DFT results

At the r²SCAN+rVV10 shifted to the HSE06 gap level, I6In2NpTl (R3, no. 146) shows a direct-transition absorption onset at α = 1 × 10⁴ cm⁻¹ of 3.23 eV, a calculated offset of the absorption onset above the band gap of 0.35 eV, a direct-transition absorption onset at α = 10 × 10⁴ cm⁻¹ of 3.90 eV, a direct absorption coefficient at 589 nm of 0.00 per μm and a η_max of an ideal 0.5 μm thick solar cell (direct transitions only) of 1.6 %.
At the r²SCAN shifted to the HSE06 gap level, O6Pm2Rb3Sm (C2/m, no. 12) (remark: 4f levels left out) shows a direct-transition absorption onset at α = 1 × 10⁴ cm⁻¹ of 5.00 eV, a calculated offset of the absorption onset above the band gap of 0.10 eV, a direct-transition absorption onset at α = 10 × 10⁴ cm⁻¹ of 5.36 eV, a direct absorption coefficient at 589 nm of 0.00 per μm and a η_max of an ideal 0.5 μm thick solar cell (direct transitions only) of 0.0 %.